Calculated properties

compound	symmetry	system	method	remark	result
langasite-type TaGa3Sr3Si2O14	-	(10-10)-oriented surface, against: SiC	band alignment (HSE06, as a correction to r²SCAN)	-	HSE06 conduction band offset relative to cubic SiC 2.11 eV; HSE06 hole injection barrier from cubic SiC 1.46 eV; HSE06 barrier height min(Φe, Φh) from SiC (cubic) for the most stable surface orientation 1.46 eV
TaGdO4	C2/c	(010)-oriented surface	band alignment (HSE06, as a correction to r²SCAN)	-	HSE06 conduction band offset relative to cubic SiC 1.61 eV; HSE06 hole injection barrier from cubic SiC 1.91 eV; HSE06 barrier height min(Φe, Φh) from SiC (cubic) for the most stable surface orientation 1.61 eV
LaScB2O6	P-1	(112)-oriented surface, against: SiC	band alignment (HSE06, as a correction to r²SCAN)	about 1.1 eV less on a face of like energy	HSE06 conduction band offset relative to cubic SiC 3.31 eV
TaGaCaO5	C2/c	(001)-oriented surface, against: SiC	band alignment (HSE06, as a correction to r²SCAN)	about 0.8 eV less on a face of like energy	HSE06 conduction band offset relative to cubic SiC 1.97 eV
Ta3Sm2NdO12	P2/c	(010)-oriented surface	band alignment (HSE06, as a correction to r²SCAN)	4f levels left out	HSE06 conduction band offset relative to cubic SiC 1.58 eV; HSE06 hole injection barrier from cubic SiC 1.80 eV; HSE06 barrier height min(Φe, Φh) from SiC (cubic) for the most stable surface orientation 1.58 eV
Ca2MgTaO5F	Pc	(010) surface, against: SiC	band alignment (HSE06, as a correction to r²SCAN)	a learned potential puts a cut that couldn't be used 0.12 J/m² lower	HSE06 conduction band offset relative to cubic SiC 2.54 eV; HSE06 hole injection barrier from cubic SiC 1.53 eV; HSE06 barrier height min(Φe, Φh) from SiC (cubic) for the most stable surface orientation 1.53 eV
Ta2HfMgO8	C2/c	(010)-oriented surface, against: SiC	band alignment (HSE06, as a correction to r²SCAN)	-	HSE06 conduction band offset relative to cubic SiC 1.83 eV; HSE06 hole injection barrier from cubic SiC 1.86 eV; HSE06 barrier height min(Φe, Φh) from SiC (cubic) for the most stable surface orientation 1.83 eV
GdBO3	Pnma	(011)-oriented surface, against: SiC	band alignment (HSE06, as a correction to r²SCAN)	about 1.0 eV less on a face of like energy; the crystal distorts in a learned potential	HSE06 conduction band offset relative to cubic SiC 4.12 eV